First-principles data

* W4Ni3 (P6/mmm): SCAN average DOS within approximately ±0.2 eV of the Fermi level 1.109 states/eV per atom
* CsKTa2O6 (Fm-3m): DFT (PBEsol) G_VRH 128.2 GPa, modulus of elasticity (Hill average) 316.5 GPa, highest Γ-point phonon frequency of the simulation cell 845.9 cm^-1, Poisson's ratio (Hill) 0.234, longitudinal wave speed cL in a polycrystal 6.841 km s⁻¹, S-wave velocity of the polycrystalline material 4.031 km s⁻¹
* CaIn2PbBr6 (R3), +3% strain along [0001], no Poisson relaxation: DFT (PBEsol) calculated Eg (direct) 2.940 eV
* Ag3Hg2In3Te8 (P-4): DFT (r2SCAN) (remark: without LO-TO splitting) top zone-centre optical mode 169 cm^-1
* PNO2Cl6 (C2/m): optB88-vdW average volume per atom 19.4 Å³/atom
* TaRuIrAl (Pmmm): DFT (PBEsol) B0 260 GPa
* SnSiO4 (Cmmm), +3% equibiaxial strain in (010): hybrid DFT (HSE06) calculated Eg (direct) 3.303 eV
* BaLaF5 (C2/c): HISS+SOC calculated Eg 10.29 eV
* RuIrNi2Al4 (Pmm2): DFT (LDA) average DOS within approximately ±0.2 eV of the Fermi level 0.423 states/eV per atom
* antiperovskite Gd3AlC, -2.4% equibiaxial strain in (001): DFT (PBEsol) average volume per atom 22.3 Å³/atom
* Sn4Ge7Si (P3m1), -2% equibiaxial strain in (0001): DFT (PBEsol) average volume per atom 25.5 Å³/atom
* CuAl2-type In2Cu: DFT (PBEsol) average volume per atom 19.1 Å³/atom
* CsLaO2 (P63/mmc): MACE-MPA-0 (machine-learned potential) (remark: without LO-TO splitting) top zone-centre optical mode 410 cm^-1
* Cu2HgPbSe2Te2 (Fmm2): DFT (PBEsol) B0 53 GPa
* InAl3P2SbAs (Amm2), pressurized to 4.5 GPa: DFT (PBEsol) average volume per atom 22.8 Å³/atom
* Sc2O (P63mc): DFT (r2SCAN) (ρλ)_c 15.31 10⁻¹⁶ Ω m²